DFT results

Crystal, Symmetry, Method, Average volume per atom [Å³/atom]
Ba5Au, P4/mmm, r2SCAN, 53
Pd4Au3, C2/m, r2SCAN, 16
KHgCoCl5, C2/c, r²SCAN+U+rVV10, 27
KPdCl2F, P4/mmm, r2SCAN, 21
WCoRu, Ima2, r2SCAN, 13
Cs2NaMnBr6, P-3m1, r²SCAN+U+rVV10, 32
Sc5ZrN6, C2/m, r2SCAN, 11
TlCoTaS3, P21/m, r2SCAN, 21